Calculated properties

transition-state theory on HSE06-D3(BJ)//r2SCAN+rVV10 with a CCSD(T) cluster correction gives the reaction O-Al(iBu)2* → O-AlH(iBu)* + Me2C=CH2 (β-hydride elimination; following O-H* + Al(iBu)3 → O-Al(iBu)2* + isobutane; the grafted Al is bonded to one O and one OH of the surface) on hydroxylated α-cristobalite SiO2(101) (single silanols, 4.9 OH/nm²) (simulation cell of area 1.63 nm²) (remark: not checked against measurements; a higher saddle may lie on the way; the products lie above the transition state) a log_10 of the elementary rate constant k in s⁻¹ for passage over the barrier at T = 100 °C of -11.9, a log_10 of the elementary rate constant k in s⁻¹ for passage over the barrier at T = 200 °C of -6.5, a log_10 of the elementary rate constant k in s⁻¹ for passage over the barrier at T = 300 °C of -3.0 and a log_10 of the elementary rate constant k in s⁻¹ for passage over the barrier at T = 400 °C of -0.5.